First-principles data

r2SCAN meta-GGA run on Zn3Sn2O7 (Cmc21) finished: distance to the next valence band = 0.01 eV
r2SCAN meta-GGA run on intermetallic Au₅Zn₅Al₂ (R3̄m) finished: reflectance (450 nm) = 74 %, reflectance (550 nm) = 74 %, reflectance (633 nm) = 74 %, reflectance (650 nm) = 74 %
r2SCAN meta-GGA run on thortveitite-type In2Ge2O7 (C2/m) finished: bulk over shear modulus = 2.78, longitudinal sound speed = 6.26 km/s, transverse sound speed = 3.08 km/s, mean sound speed = 3.46 km/s, Debye temperature = 439 K, minimum lattice thermal conductivity = 1.3 W/(m K)
r2SCAN+rVV10 shifted to the HSE06 gap run on CsCu₂ICl₂ (P2₁/m) finished: refractive index at 589 nm (at 47° from c) = 1.95, refractive index at 589 nm (along b) = 1.98, refractive index at 589 nm (at 26° from a) = 2.01
r2SCAN meta-GGA run on magnesium iridium oxide MgIr₂O₆ (P321) finished: states at the Fermi level = 0.47 per eV per atom
r2SCAN+U run on thallium magnesium chromium fluoride TlMgCrF₆ (Ima2) finished: sizes of spin moments (with spin-orbit coupling, Cr) = 2.39 μB
r2SCAN meta-GGA run on scandium hafnium tantalum nitride Sc₃Hf₃TaN₈ (R3̄m) finished: resistivity times mean free path along worst axis = 18.3 ×10⁻¹⁶ Ω m²
r2SCAN meta-GGA run on Nb₅Se₂S₂ (C2/m) finished: interband ε2 (0.5 eV) = 70, interband ε2 (0.75 eV) = 48, interband ε2 (1 eV) = 36, interband ε2 (1.25 eV) = 23, interband ε2 (1.5 eV) = 20, interband ε2 (2 eV) = 20
r2SCAN+rVV10 run on sodium rhenium chloride Na₃ReCl₇ (Cm) finished: electron density of states mass = 16 m_e, effective density of conduction states at 300 K = 1.6e+21 per cm³, distance to the next conduction band of its spin = 0.00 eV, hole density of states mass = 19 m_e, effective density of valence states at 300 K = 2e+21 per cm³, distance to the next valence band of its spin = 0.08 eV
r2SCAN meta-GGA run on Na₃Cm₂(BO₃)₃ (Amm2) finished: mean Bader charge (Na) = 0.89 e, mean Bader charge (Cm) = 2.19 e, mean Bader charge (B) = 2.39 e, mean Bader charge (O) = -1.58 e
r2SCAN meta-GGA run on Y₆GeC₂Se₃ (C2/m) finished: shear modulus = 61.0 GPa, Young's modulus = 149 GPa, Poisson ratio = 0.22, density = 5.49 g/cm³, hydrostatic bulk modulus = 88.3 GPa, universal anisotropy index = 0.26
r2SCAN meta-GGA run on lanthanum copper germanide La₂Cu₅Ge₃ (Ibam) finished: volume = 17.8 Å³ per atom
r2SCAN meta-GGA run on Ni3Ga4 (Ia-3d) finished: mean Bader charge (Ni) = -0.40 e, mean Bader charge (Ga) = 0.30 e
r2SCAN meta-GGA run on Ni₂Pt₂GeSi (P4mm) finished: resistivity times mean free path along worst axis = 34.0 ×10⁻¹⁶ Ω m²
r2SCAN+U run on Li4CrPaO6 (C2) finished: mean Bader charge (Li) = 0.90 e, mean Bader charge (Cr) = 1.81 e, mean Bader charge (Pa) = 2.85 e, mean Bader charge (O) = -1.38 e
r2SCAN+U shifted to the HSE06 gap run on copper titanium oxide Cu₃TiO₄ (P2₁/c) finished: refractive index at long wavelengths = 2.59, electronic permittivity = 6.72, refractive index at 589 nm = 3.03, birefringence at long wavelengths = 0.280, birefringence at 589 nm = 0.544, onset of direct absorption at 1 per μm = 2.28 eV